[DFT (PBEsol)] WIr3, (100) film, about 9 Å thick ({0001} on the underlying hexagonal axes), with Rh for the outermost Ir: average nearest-neighbor distance = 2.596 Å, out-of-plane distance between the outermost atoms = 6.508 Å, separation between a replacement atom and the closest atom in the rest of the thin film = 2.600 Å
[r2SCAN meta-GGA] Mg3PtPd2 (P4/mmm), (110) surface, 12.7 Å film: average nearest-neighbor distance = 2.692 Å, extent of the slab's atomic coordinates along the surface normal = 11.02 Å, smallest interatomic separation = 2.622 Å
[r2SCAN meta-GGA] NbNi2Al(110) slab (P4/mmm, tetragonal), 17.6 Å thin film: average nearest-neighbor distance = 2.487 Å, extent of the slab's atomic coordinates along the surface normal = 16.00 Å, smallest interatomic separation = 2.342 Å
[r2SCAN meta-GGA] La2Ag2O5(100) slab (C2/m, monoclinic), 6.1 Å thin film: average nearest-neighbor distance = 2.155 Å, extent of the slab's atomic coordinates along the surface normal = 4.515 Å, smallest interatomic separation = 2.073 Å
[r2SCAN meta-GGA] Nb2Co(101) slab (I4/mcm, tetragonal), 7.7 Å thin film: average nearest-neighbor distance = 2.463 Å, extent of the slab's atomic coordinates along the surface normal = 6.192 Å, smallest interatomic separation = 2.388 Å
[r2SCAN meta-GGA] MgHf4In5(101) slab (P4/mmm, tetragonal), 9.2 Å thin film: average nearest-neighbor distance = 3.004 Å, extent of the slab's atomic coordinates along the surface normal = 8.301 Å, smallest interatomic separation = 2.889 Å
[DFT (PBEsol)] ordered In0.5Ga0.5S0.5Se0.5(100) slab (Pmn21, orthorhombic), 3.9 Å thin film: average nearest-neighbor distance = 2.451 Å, extent of the slab's atomic coordinates along the surface normal = 3.139 Å, smallest interatomic separation = 2.287 Å
[r2SCAN meta-GGA] Hf6PtTe2 (P-62m), (10-10) surface, 19.8 Å film: average nearest-neighbor distance = 2.820 Å, extent of the slab's atomic coordinates along the surface normal = 18.10 Å, smallest interatomic separation = 2.608 Å
[r2SCAN meta-GGA] HfZr2Ga2 (P4/mbm), (101) surface, 11.5 Å film: average nearest-neighbor distance = 2.710 Å, extent of the slab's atomic coordinates along the surface normal = 10.49 Å, smallest interatomic separation = 2.506 Å
[r2SCAN meta-GGA] Ru2Al3(101) slab (I4/mmm, tetragonal), 6.0 Å thin film: average nearest-neighbor distance = 2.489 Å, extent of the slab's atomic coordinates along the surface normal = 5.008 Å, smallest interatomic separation = 2.421 Å
[DFT (PBEsol)] Ba4Au3, film with its surfaces parallel to the (10-11) planes, thickness of about 9 Å, with substitution of the outermost Ba by Sr: average nearest-neighbor distance = 3.155 Å, out-of-plane distance between the outermost atoms = 7.987 Å, separation between a replacement atom and the closest atom in the rest of the thin film = 3.051 Å
[r2SCAN meta-GGA] Hf6Zn7(10-11) slab (R-3m, rhombohedral), 13.3 Å thin film: average nearest-neighbor distance = 2.701 Å, extent of the slab's atomic coordinates along the surface normal = 12.57 Å, smallest interatomic separation = 2.542 Å